First-principles data

Formula, Symmetry, System, Functional, Remark, Surface energy [J/m2], experiment
(001) beta-gallium oxide surface, No. 12, 11.2 Å film, r2SCAN, doubtful: it includes the strain energy of another functional's geometry, 1.32, -
(10-10) w-aluminum nitride surface, -, 8.1 Å film, PBE+D3, doubtful: it includes the strain energy of another functional's geometry, 2.45, -
(001) tetragonal tungsten disilicide surface, No. 139, 15.6 Å film, BLYP, doubtful: it includes the strain energy of another functional's geometry, 1.66, -
(11-20) ordered GaP0.5As0.5 surface, No. 160, 3.9 Å film, r2SCAN, doubtful: it includes the strain energy of another functional's geometry, 0.62, -
AgHF2, R-3m, "(10-10) surface, 8.9 Å film", LDA, doubtful: it includes the strain energy of another functional's geometry, 0.33, -
(110) Hf2CN surface, No. 123, 6.8 Å film, PBEsol, -, 1.83, -
(010) MoGeSi surface, No. 43, 6.6 Å film, PBEsol, -, 1.80, -
(11-20) Ge2SiC surface, No. 160, 7.1 Å film, SevenNet-l3i5 (machine-learned potential), -, 0.72, -
(110) fluorite-type In2Pt surface, -, 9.0 Å film, PBEsol, -, 1.00, -
K2PdC2, P-3m1, "(11-20) surface, 7.8 Å film", PET-OMat-S (machine-learned potential), -, 0.32, -
(010) PtZrGe2 surface, No. 31, 6.2 Å film, PBEsol, -, 1.31, -
(10-10) wurtzite cadmium selenide surface, No. 186, 14.9 Å film, PBEsol, -, 0.30, -
(110) CuNiTi surface, No. 107, 10.8 Å film, PBE, doubtful: it includes the strain energy of another functional's geometry, 1.92, -
(100) ordered Sc0.6Ga0.4N surface, No. 12, 13.5 Å film, PET-OMAD-S+D3(BJ) (machine-learned potential), -, 3.33, -
(11-20) ordered Cd0.5Hg0.5Se surface, No. 156, 8.8 Å film, PBE, -, 0.16, -
(010) alpha-lead fluoride surface, No. 62, 3.9 Å film, LAK, doubtful: it includes the strain energy of another functional's geometry, 0.34, -
(100) GaIn3Te2Se2 surface, No. 5, 12.2 Å film, LDA, doubtful: it includes the strain energy of another functional's geometry, 0.23, -
Bi2Se3, Pnma, "(100) surface, 11.7 Å film", PET-MAD-S 1.6 (machine-learned potential), -, 0.11, -
Zr2CS MAX phase, P63/mmc, "(11-20) surface, 5.1 Å film", LDA, doubtful: it includes the strain energy of another functional's geometry, 2.63, -
(11-20) SnGeSSe surface, No. 160, 8.0 Å film, PET-OMAD-S (machine-learned potential), -, 0.27, -
(100) SnPb4Se5 surface, No. 139, 8.6 Å film, PBE, doubtful: it includes the strain energy of another functional's geometry, 0.31, -
(11-20) PbSiGe2 surface, No. 156, 8.3 Å film, PBEsol, -, 0.68, -
Cu, Fm-3m, "(110) surface, 8.9 Å film", r2SCAN, doubtful: it includes the strain energy of another functional's geometry, 1.79, Cu (Fm-3m): mean surface energy 1.65 J/m²
(010) Sn2Zr surface, No. 70, 4.8 Å film, PET-OMAD-S (machine-learned potential), -, 1.31, -
(10-10) omega-phase titanium surface, -, 10.6 Å film, WC, doubtful: it includes the strain energy of another functional's geometry, 2.55, Ti (P63/mmc): mean surface energy 1.7 J/m²
(010) NiPdSi2 surface, No. 26, 17.5 Å film, PET-OMat-S (machine-learned potential), -, 1.51, -
(11-20) ordered InP0.8As0.2 surface, No. 160, 8.5 Å film, MACE-MPA-0 (machine-learned potential), -, 0.52, -
(10-10) GaYMg surface, No. 189, 18.5 Å film, r2SCAN, doubtful: it includes the strain energy of another functional's geometry, 1.44, -
(100) ordered W0.5Mo0.5Si2 surface, No. 12, 3.9 Å film, PBE, doubtful: it includes the strain energy of another functional's geometry, 2.35, -
(110) L10 AuNi surface, -, 6.3 Å film, EAM (force field), -, 1.30, -
(010) lanthanum tantalate surface, No. 36, 15.0 Å film, MACE-MPA-0+D3(BJ) (machine-learned potential), -, 0.99, -
(10-10) wurtzite magnesium oxide surface, -, 14.3 Å film, PBE, doubtful: it includes the strain energy of another functional's geometry, 1.43, "MgO (Fm-3m): mean surface energy 1 J/m² (298 K, in vacuum or inert gas)"